Relaxed structures from a DFT study of interstitial O at the threading mixed (a+c) dislocation in GaN (P63mc)

They can include metastable forms and reference structures, such as a clean host or a free molecule. Learned potentials proposed many of the starting structures, and made any amorphous part.

The defect in the dipole's cell (Ga336N336O, charge +1, net moment 1 μB), relaxed in r2SCAN:
673
Lattice="19.2073 -19.3712 2.4399 18.9034 19.3712 -3.2153 0 0 10.3674" pbc="T T T"
N 21.712 9.219 -1.77
N 16.948 12.008 -1.832
N 23.342 11.998 -1.785
N 20.175 11.987 -1.737
N 15.502 14.867 -1.732
N 18.764 14.766 -1.622
N 21.941 14.763 -1.617
Ga 28.039 7.456 -1.515
Ga 13.669 10.169 -1.547
Ga 26.451 10.168 -1.374
N 20.645 17.54 -1.401
N 17.471 17.584 -1.385
Ga 16.894 10.121 -1.258
Ga 15.34 12.96 -1.265
Ga 24.911 7.431 -1.206
Ga 23.303 10.162 -1.175
Ga 24.945 12.919 -1.18
Ga 26.613 4.727 -1.138
Ga 18.546 7.353 -1.137
Ga 21.756 7.392 -1.085
Ga 20.119 10.133 -1.136
Ga 18.587 12.896 -1.093
Ga 21.786 12.908 -1.072
Ga 20.329 4.618 -0.918
Ga 23.503 4.656 -0.947
Ga 17.248 15.713 -0.93
Ga 20.398 15.677 -0.905
Ga 28.587 2.106 -0.807
Ga 25.441 1.932 -0.717
Ga 19.114 18.465 -0.672
Ga 35.341 0.978 -0.601
Ga 32.211 1.259 -0.587
Ga 19.132 1.829 -0.632
Ga 22.288 1.875 -0.646
Ga 30.296 -0.48 -0.5
Ga 24.184 -0.874 -0.352
Ga 27.295 -0.762 -0.393
N 32.569 4.787 -0.382
N 7.082 4.645 -0.277
Ga 12.85 0.541 -0.128
Ga 34.169 3.789 -0.107
N 10.355 4.579 -0.11
N 8.862 7.401 -0.065
Ga 29.225 -3.438 -0.041
Ga 9.885 0.844 0.034
Ga 6.738 0.916 0.048
Ga 3.575 0.924 0.068
N 10.526 10.214 0.095
N 12.12 7.327 0.221
Ga 16.783 -3.796 0.308
Ga 5.447 3.699 0.27
Ga 8.656 3.667 0.335
N 29.547 4.814 0.253
N 13.719 4.41 0.404
N 27.977 7.479 0.425
N 13.736 10.169 0.424
Ga 7.209 6.471 0.453
Ga 11.928 3.575 0.559
Ga 10.428 6.414 0.64
N 15.331 7.281 0.594
N 26.406 10.19 0.57
Ga 31.2 -6.333 0.71
N 12.201 -4.769 0.72
Ga 31.184 4.107 0.699
N 24.888 7.425 0.74
N 16.925 10.119 0.707
N 15.409 12.973 0.702
Ga 15.394 -6.584 0.825
N 26.585 4.703 0.803
N 18.566 7.331 0.826
N 20.12 10.136 0.821
N 23.28 10.171 0.775
N 24.9 12.951 0.769
N 10.642 -7.433 0.879
N 17.127 4.506 0.924
Ga 29.603 6.621 0.874
N 21.758 7.379 0.869
Ga 12.086 9.202 0.867
N 18.591 12.918 0.866
N 21.76 12.932 0.881
N 20.358 4.584 1.042
N 23.514 4.631 1.004
Ga 13.675 6.286 1.02
N 17.218 15.732 1.026
N 20.363 15.711 1.049
N 33.517 -1.584 1.069
N 28.642 2.034 1.141
Ga 28.018 9.283 1.055
Ga 13.736 12.023 1.084
N 7.552 -7.383 1.235
Ga 13.842 -4.059 1.179
N 25.476 1.895 1.242
Ga 15.289 9.162 1.199
Ga 12.275 -6.58 1.328
N 9.228 -4.662 1.266
N 32.252 1.335 1.348
N 16.009 1.64 1.347
N 19.163 1.783 1.327
N 22.323 1.84 1.311
Ga 26.499 6.545 1.307
Ga 24.881 9.256 1.34
N 19.069 18.501 1.28
N 30.276 -0.463 1.414
N 35.379 1.061 1.359
Ga 28.186 3.86 1.393
Ga 16.955 6.397 1.407
Ga 18.52 9.194 1.416
Ga 16.963 11.965 1.383
Ga 23.351 11.994 1.449
Ga 10.692 -9.235 1.494
N 6.169 -4.604 1.502
Ga 20.19 6.452 1.549
Ga 23.369 6.487 1.515
Ga 21.723 9.227 1.461
Ga 20.177 11.972 1.49
Ga 15.609 14.765 1.546
Ga 33.491 -3.359 1.602
N 11.204 -1.982 1.561
N 21.068 -0.96 1.645
N 24.218 -0.913 1.603
N 27.305 -0.794 1.552
Ga 15.603 3.511 1.584
Ga 18.771 14.74 1.616
Ga 21.934 14.747 1.616
N 8.064 -1.845 1.688
N 14.761 -1.362 1.698
N 17.896 -1.055 1.713
Ga 18.806 3.654 1.739
Ga 25.126 3.752 1.669
Ga 9.166 -6.5 1.778
Ga 10.832 -3.819 1.847
N 4.906 -1.828 1.773
Ga 35.194 -0.792 1.808
N 12.832 0.572 1.801
Ga 21.99 3.704 1.76
N 34.141 3.872 1.827
Ga 17.471 17.546 1.845
Ga 20.629 17.519 1.829
N 23.016 -3.704 1.921
N 26.215 -3.65 1.944
N 29.339 -3.428 1.908
Ga 32.075 -0.585 1.931
N 19.864 -3.747 2.006
N 3.603 0.948 2.023
N 6.763 0.944 2.002
N 9.901 0.887 1.985
Ga 23.955 0.964 2.025
Ga 27.132 1.091 1.962
Ga 30.38 1.555 2.03
N 23.072 -14.721 2.13
N 24.816 -6.45 2.146
Ga 7.775 -3.704 2.138
Ga 17.665 0.832 2.096
Ga 20.796 0.915 2.065
N 19.902 -14.718 2.202
N 24.829 -11.964 2.249
N 21.62 -6.484 2.173
N 16.766 -3.88 2.244
Ga 14.653 0.579 2.245
Ga 33.857 2.022 2.151
N 5.472 3.724 2.228
N 21.63 -11.977 2.269
N 23.269 -9.221 2.25
N 26.489 -9.19 2.306
N 28.068 -6.375 2.289
Ga 4.648 -3.687 2.268
N 30.656 -3.417 2.301
Ga 25.843 -1.767 2.342
Ga 28.96 -1.492 2.281
N 8.688 3.703 2.297
N 16.783 -14.656 2.393
N 18.474 -11.966 2.432
N 20.091 -9.245 2.352
N 18.47 -6.537 2.362
Ga 19.543 -1.881 2.426
Ga 22.695 -1.832 2.361
Ga 12.88 -1.4 2.403
Ga 9.711 -0.999 2.387
N 7.232 6.491 2.413
Ga 16.386 -2.034 2.525
Ga 3.365 -0.917 2.51
Ga 6.531 -0.926 2.46
N 11.964 3.601 2.518
N 31.054 3.752 2.511
Ga 19.616 -18.446 2.553
N 16.935 -9.254 2.613
Ga 24.644 -4.576 2.636
N 10.465 6.433 2.607
Ga 21.479 -15.679 2.736
N 15.334 -11.933 2.749
N 31.393 -6.299 2.702
Ga 21.478 -4.62 2.671
Ga 27.868 -4.491 2.748
Ga 11.567 1.702 2.715
Ga 8.39 1.821 2.73
Ga 5.221 1.855 2.722
Ga 23.233 -7.367 2.826
N 15.338 -6.557 2.764
Ga 18.381 -4.682 2.846
Ga 2.059 1.855 2.753
N 29.543 6.543 2.812
N 12.123 9.196 2.84
Ga 18.34 -15.67 2.852
Ga 20.063 -12.914 2.945
Ga 23.223 -12.903 2.854
Ga 21.694 -10.15 2.932
Ga 24.872 -10.121 2.902
Ga 20.084 -7.408 2.939
Ga 26.441 -7.321 2.873
Ga 7.102 4.616 2.945
Ga 32.666 4.683 2.868
Ga 28.083 -10.111 3.03
N 13.786 -9.236 3.005
N 13.725 -3.774 2.997
N 13.736 6.298 2.998
N 27.969 9.248 2.996
Ga 18.55 -10.16 3.114
Ga 29.701 -7.267 3.129
Ga 10.361 4.532 3.102
N 13.752 12.043 3.057
Ga 16.938 -12.881 3.18
N 12.203 -11.889 3.193
Ga 16.965 -7.438 3.227
Ga 8.848 7.376 3.151
N 15.318 9.165 3.172
N 12.214 -6.523 3.268
Ga 15.314 -4.719 3.321
N 28.092 3.745 3.335
N 26.446 6.493 3.25
N 24.853 9.236 3.287
Ga 10.489 10.178 3.302
Ga 15.412 -10.139 3.442
N 10.636 -9.202 3.435
N 33.331 -3.516 3.449
N 16.981 6.379 3.372
Ga 12.081 7.293 3.43
N 18.532 9.194 3.377
N 21.715 9.217 3.414
N 16.973 11.988 3.35
N 20.182 11.984 3.447
N 23.345 11.998 3.399
Ga 31.621 -4.497 3.547
N 15.538 3.522 3.521
Ga 29.689 4.753 3.501
N 20.181 6.428 3.505
N 23.337 6.452 3.465
N 15.539 14.825 3.493
Ga 13.831 -12.794 3.59
N 25.067 3.686 3.616
Ga 13.756 4.415 3.64
Ga 13.69 10.145 3.644
N 18.758 14.767 3.575
N 21.939 14.764 3.57
Ga 13.838 -7.441 3.664
N 9.106 -6.458 3.721
N 18.766 3.623 3.697
N 21.945 3.659 3.714
Ga 28.039 7.456 3.669
N 10.737 -3.734 3.782
N 35.149 -0.795 3.757
Ga 15.299 7.283 3.808
Ga 26.452 10.168 3.81
N 20.644 17.538 3.785
N 17.471 17.567 3.802
Ga 12.265 -10.1 3.863
N 32.107 -0.585 3.856
N 27.089 0.986 3.924
Ga 16.905 10.109 3.928
Ga 15.366 12.924 3.925
Ga 12.351 -4.724 3.966
N 17.619 0.791 4.045
N 20.749 0.864 4.018
N 23.904 0.904 3.981
N 30.304 1.357 3.966
Ga 26.616 4.723 4.048
Ga 18.55 7.348 4.048
Ga 24.912 7.43 3.979
Ga 20.123 10.131 4.049
Ga 23.304 10.161 4.009
Ga 24.946 12.919 4.005
Ga 10.71 -7.411 4.123
N 7.708 -3.654 4.083
N 33.851 2.091 4.1
Ga 17.082 4.555 4.139
Ga 21.758 7.39 4.099
Ga 18.593 12.894 4.09
Ga 21.788 12.908 4.112
N 4.597 -3.646 4.218
N 28.971 -1.749 4.224
N 14.617 0.551 4.178
Ga 23.506 4.653 4.238
N 22.658 -1.886 4.315
N 25.825 -1.835 4.295
Ga 33.52 -1.69 4.333
N 12.826 -1.324 4.339
N 9.652 -0.946 4.346
Ga 20.333 4.615 4.267
Ga 17.195 15.695 4.262
Ga 20.387 15.675 4.281
N 19.498 -1.936 4.38
N 6.473 -0.878 4.415
Ga 28.598 2.093 4.381
N 19.642 -18.413 4.509
Ga 7.581 -7.381 4.477
Ga 9.26 -4.687 4.51
N 16.386 -2.112 4.475
N 3.313 -0.876 4.463
Ga 22.295 1.872 4.538
Ga 25.454 1.922 4.472
Ga 19.103 18.456 4.511
N 21.437 -4.66 4.623
N 24.64 -4.613 4.594
Ga 35.36 0.994 4.596
Ga 32.214 1.259 4.591
Ga 15.985 1.714 4.57
Ga 19.137 1.826 4.552
N 21.498 -15.655 4.689
Ga 6.167 -4.619 4.739
N 27.951 -4.536 4.713
Ga 30.322 -0.522 4.677
N 11.504 1.788 4.673
N 2.009 1.894 4.706
N 5.176 1.895 4.676
N 8.351 1.87 4.686
N 18.348 -15.63 4.801
N 23.233 -12.886 4.808
N 23.218 -7.382 4.781
N 26.451 -7.336 4.836
N 18.308 -4.74 4.791
Ga 11.152 -2.069 4.795
Ga 24.205 -0.878 4.835
Ga 27.353 -0.8 4.806
N 32.567 4.786 4.801
N 20.056 -12.895 4.894
N 21.682 -10.146 4.882
N 24.88 -10.117 4.859
N 20.042 -7.427 4.886
Ga 8.035 -1.879 4.915
Ga 14.733 -1.282 4.936
Ga 17.877 -0.993 4.935
Ga 21.048 -0.921 4.873
N 7.082 4.642 4.906
N 28.108 -10.112 4.994
Ga 4.883 -1.849 5.003
N 16.908 -12.857 5.121
N 18.515 -10.159 5.058
N 29.73 -7.295 5.096
Ga 22.999 -3.671 5.146
Ga 12.851 0.54 5.056
Ga 34.17 3.792 5.076
N 10.357 4.577 5.073
N 8.858 7.391 5.117
N 16.897 -7.469 5.169
Ga 19.853 -3.707 5.238
Ga 26.204 -3.617 5.156
Ga 9.887 0.844 5.218
Ga 6.74 0.916 5.232
Ga 18.116 -17.485 5.271
N 15.198 -4.81 5.258
Ga 3.58 0.925 5.253
N 10.513 10.189 5.273
Ga 19.959 -14.746 5.437
Ga 23.11 -14.746 5.359
N 15.354 -10.16 5.383
Ga 21.618 -6.458 5.405
Ga 24.798 -6.428 5.372
Ga 29.532 -3.58 5.387
N 29.546 4.808 5.44
N 12.119 7.322 5.404
N 13.757 -12.847 5.53
Ga 21.661 -11.985 5.502
Ga 24.838 -11.974 5.475
Ga 23.273 -9.211 5.479
Ga 26.471 -9.192 5.528
Ga 28.031 -6.392 5.505
N 31.401 -4.43 5.455
Ga 16.788 -3.797 5.491
Ga 5.447 3.698 5.454
Ga 8.657 3.665 5.518
Ga 16.858 -14.699 5.635
Ga 20.117 -9.235 5.588
N 13.764 -7.477 5.604
Ga 18.491 -6.508 5.602
N 13.722 4.408 5.589
Ga 7.207 6.466 5.637
N 27.976 7.478 5.609
N 13.722 10.175 5.617
Ga 18.525 -11.982 5.671
Ga 11.93 3.574 5.743
N 12.202 -10.134 5.803
Ga 10.427 6.41 5.824
N 15.33 7.285 5.78
N 26.405 10.189 5.754
Ga 16.981 -9.265 5.855
Ga 31.303 -6.367 5.928
N 12.202 -4.769 5.904
Ga 31.184 4.104 5.886
N 24.889 7.424 5.924
N 16.918 10.126 5.893
N 15.37 12.964 5.89
Ga 15.397 -11.971 5.991
Ga 15.396 -6.584 6.009
N 26.59 4.696 5.989
N 18.565 7.334 6.011
N 20.116 10.139 6.005
N 23.278 10.172 5.959
N 18.574 12.918 6.05
N 24.896 12.952 5.953
N 10.643 -7.433 6.062
N 17.127 4.508 6.109
Ga 29.602 6.617 6.059
N 21.758 7.379 6.053
Ga 12.079 9.197 6.051
N 21.753 12.933 6.065
Ga 13.842 -9.266 6.249
N 20.359 4.585 6.226
N 23.519 4.627 6.188
Ga 13.674 6.287 6.204
Ga 28.017 9.282 6.239
N 17.117 15.722 6.217
N 20.327 15.707 6.235
N 33.502 -1.673 6.276
N 28.652 2.013 6.33
Ga 13.687 12.048 6.27
Ga 12.27 -11.927 6.437
N 7.553 -7.383 6.419
N 9.229 -4.662 6.45
Ga 13.844 -4.059 6.362
N 25.492 1.88 6.43
Ga 15.28 9.171 6.383
Ga 12.276 -6.58 6.512
Ga 33.166 -3.56 6.517
N 32.249 1.319 6.53
N 16.009 1.641 6.531
N 19.164 1.784 6.511
N 22.328 1.838 6.495
Ga 26.499 6.541 6.49
Ga 24.88 9.255 6.524
N 19.043 18.493 6.465
N 30.303 -0.548 6.599
N 35.368 1.024 6.553
Ga 28.189 3.844 6.578
Ga 16.953 6.4 6.59
Ga 18.514 9.2 6.599
Ga 21.72 9.228 6.644
Ga 16.938 11.98 6.569
Ga 23.346 11.996 6.633
Ga 15.412 14.8 6.645
Ga 10.692 -9.235 6.678
N 6.169 -4.604 6.687
N 11.204 -1.982 6.745
Ga 20.19 6.453 6.732
Ga 23.37 6.485 6.699
Ga 20.165 11.977 6.673
N 21.072 -0.96 6.829
N 24.23 -0.918 6.789
N 27.361 -0.849 6.754
Ga 15.6 3.513 6.765
Ga 18.711 14.744 6.784
Ga 21.913 14.749 6.797
N 8.064 -1.845 6.872
N 14.762 -1.361 6.882
N 17.898 -1.054 6.896
Ga 18.806 3.655 6.922
Ga 21.992 3.703 6.943
Ga 25.131 3.742 6.852
Ga 9.167 -6.5 6.962
Ga 10.833 -3.819 7.031
N 4.906 -1.828 6.958
Ga 35.162 -0.855 6.991
N 12.833 0.572 6.985
N 34.141 3.864 7.009
Ga 17.433 17.537 7.02
Ga 20.611 17.517 7.01
N 23.017 -3.706 7.101
N 26.213 -3.669 7.111
Ga 32.11 -0.586 7.103
Ga 27.151 1.047 7.141
N 18.063 -17.446 7.224
N 19.865 -3.746 7.188
N 3.601 0.946 7.207
N 6.763 0.944 7.186
N 9.901 0.887 7.169
Ga 20.799 0.915 7.248
Ga 23.96 0.959 7.208
Ga 30.375 1.514 7.208
N 23.073 -14.721 7.314
N 24.809 -6.457 7.33
Ga 7.774 -3.704 7.322
N 29.474 -3.577 7.349
Ga 17.665 0.833 7.279
Ga 33.857 2.013 7.331
N 19.905 -14.715 7.386
N 24.827 -11.968 7.432
N 23.266 -9.223 7.433
N 21.618 -6.484 7.356
N 16.766 -3.879 7.427
Ga 14.653 0.58 7.429
N 5.471 3.723 7.412
N 21.63 -11.977 7.453
N 20.09 -9.244 7.535
N 26.481 -9.202 7.489
N 18.47 -6.536 7.545
N 28.046 -6.417 7.469
Ga 4.646 -3.687 7.453
Ga 22.699 -1.834 7.542
Ga 25.857 -1.783 7.516
Ga 29.025 -1.646 7.473
N 8.688 3.703 7.481
N 16.785 -14.653 7.578
N 18.474 -11.965 7.616
Ga 19.545 -1.881 7.608
Ga 12.88 -1.4 7.587
Ga 9.711 -0.999 7.571
Ga 6.53 -0.926 7.644
N 7.229 6.487 7.596
Ga 19.626 -18.442 7.739
Ga 16.387 -2.033 7.708
Ga 3.362 -0.919 7.694
N 11.964 3.602 7.702
N 31.059 3.753 7.697
N 16.934 -9.254 7.796
Ga 24.636 -4.583 7.814
N 10.463 6.433 7.79
Ga 21.481 -15.678 7.92
N 15.333 -11.933 7.933
N 15.337 -6.556 7.947
N 31.322 -6.359 7.876
Ga 21.476 -4.62 7.853
Ga 27.843 -4.523 7.898
Ga 11.567 1.703 7.899
Ga 8.39 1.821 7.914
Ga 2.055 1.852 7.937
Ga 5.22 1.854 7.906
Ga 18.344 -15.664 8.038
Ga 23.222 -12.905 8.038
Ga 23.227 -7.371 8.01
Ga 18.38 -4.682 8.03
N 29.543 6.545 7.996
N 12.111 9.202 8.024
Ga 20.063 -12.913 8.129
Ga 21.692 -10.151 8.115
Ga 24.867 -10.128 8.086
Ga 20.082 -7.408 8.123
Ga 26.425 -7.337 8.059
Ga 7.1 4.614 8.129
Ga 32.669 4.682 8.051
Ga 28.073 -10.125 8.211
N 13.785 -9.236 8.189
N 13.725 -3.774 8.18
N 13.733 6.303 8.182
N 27.969 9.248 8.179
N 13.689 12.108 8.243
Ga 18.549 -10.159 8.298
Ga 29.657 -7.305 8.312
Ga 31.185 -4.456 8.337
Ga 10.361 4.532 8.286
Ga 8.844 7.372 8.335
Ga 16.938 -12.879 8.364
N 12.201 -11.891 8.378
Ga 16.964 -7.437 8.41
N 26.445 6.495 8.433
N 15.302 9.185 8.354
N 12.213 -6.523 8.452
Ga 15.313 -4.718 8.504
N 33.013 -3.586 8.489
N 28.091 3.75 8.517
N 24.852 9.237 8.47
Ga 10.467 10.171 8.492
Ga 15.411 -10.139 8.626
N 10.635 -9.202 8.618
N 16.975 6.386 8.555
N 23.335 6.454 8.649
Ga 12.078 7.297 8.614
N 18.523 9.202 8.56
N 15.535 3.525 8.703
Ga 29.692 4.754 8.682
N 20.177 6.432 8.689
Ga 13.83 -12.794 8.774
Ga 13.838 -7.441 8.848
N 25.063 3.691 8.797
Ga 13.754 4.418 8.823
N 9.105 -6.458 8.905
N 35.093 -0.831 8.94
N 18.763 3.626 8.88
N 21.941 3.661 8.896
Ga 12.264 -10.101 9.047
N 10.735 -3.734 8.966
N 32.072 -0.581 9.041
Ga 15.293 7.293 8.989
Ga 12.35 -4.723 9.15
N 27.074 0.998 9.099
N 30.291 1.368 9.14
N 17.615 0.792 9.229
N 20.743 0.866 9.201
N 23.895 0.907 9.163
Ga 10.708 -7.411 9.307
N 7.703 -3.654 9.267
N 33.844 2.089 9.279
Ga 17.078 4.559 9.321
N 4.584 -3.647 9.403
N 28.929 -1.697 9.419
N 14.615 0.552 9.362
N 22.641 -1.886 9.496
N 25.795 -1.836 9.471
Ga 33.437 -1.754 9.464
N 12.824 -1.323 9.522
N 9.649 -0.946 9.53
N 19.491 -1.936 9.563
N 3.302 -0.878 9.648
N 6.467 -0.879 9.6
N 19.64 -18.42 9.694
Ga 7.578 -7.381 9.66
Ga 9.257 -4.687 9.694
N 16.383 -2.112 9.658
N 21.415 -4.664 9.805
N 24.58 -4.621 9.773
Ga 15.983 1.716 9.753
N 21.496 -15.658 9.874
Ga 6.16 -4.619 9.922
N 27.756 -4.558 9.857
N 11.502 1.789 9.857
N 2.002 1.891 9.89
N 5.173 1.895 9.861
N 8.348 1.871 9.87
N 18.344 -15.64 9.987
N 23.23 -12.889 9.992
N 24.873 -10.123 10.043
N 23.204 -7.389 9.965
N 26.425 -7.348 10.023
N 18.299 -4.741 9.974
Ga 11.15 -2.069 9.979
N 20.053 -12.9 10.078
N 21.677 -10.15 10.066
N 20.035 -7.43 10.07
Ga 8.031 -1.879 10.098
Ga 14.731 -1.281 10.12
Ga 17.872 -0.992 10.119
Ga 21.038 -0.919 10.056
N 18.513 -10.161 10.242
N 28.095 -10.123 10.177
O 30.758 -4.594 10.158
Ga 4.875 -1.85 10.186
N 16.907 -12.861 10.305
N 29.669 -7.322 10.288
Ga 22.967 -3.671 10.331
Ga 26.115 -3.618 10.345
N 16.895 -7.471 10.353
N 15.195 -4.811 10.442
Ga 19.841 -3.707 10.422
Ga 18.106 -17.501 10.454
Ga 23.108 -14.749 10.543
Ga 19.956 -14.751 10.62
N 15.354 -10.16 10.567
Ga 21.61 -6.46 10.589
Ga 24.779 -6.431 10.554
N 13.759 -12.847 10.714
Ga 21.658 -11.989 10.686
Ga 24.835 -11.978 10.659
Ga 23.267 -9.216 10.663
Ga 26.463 -9.196 10.711
Ga 27.988 -6.375 10.685
Ga 16.857 -14.704 10.818
Ga 20.114 -9.237 10.773
N 13.763 -7.477 10.787
Ga 18.487 -6.508 10.786
Ga 18.524 -11.984 10.855
N 12.201 -10.134 10.986
Ga 16.98 -9.265 11.038
Ga 15.397 -11.971 11.174
Ga 13.842 -9.266 11.433
Ga 12.271 -11.928 11.62
N 18.049 -17.458 12.405
